First-principles data

Task: estimate the r2SCAN meta-GGA result for a sodium-on-silicon substitution in ZrSiO₄ (space group I4₁/amd) (remark: this charge state isn't settled).
Answer: Q_Bader(Na), q = +3 0.87 e, Q_Bader(Na), q = +2 0.85 e, Q_Bader(Na), q = +1 0.85 e, Q_Bader(Na), q = 0 0.85 e and Q_Bader(Na), q = -3 0.85 e

Q: What does r2SCAN meta-GGA give for Na on Ba's site in rhombohedral BaTiO3 (space group R3m)?
A: The Q_Bader(Na), q = +1 is 0.90 e and the Q_Bader(Na), q = -1 is 0.90 e.

Task: estimate the r2SCAN meta-GGA result for the sodium interstitial in ordered ZnSe₀.₂₅S₀.₇₅ (space group P4̄3m) (chemically ordered alloy).
Answer: Q_Bader(Na), q = +1 0.81 e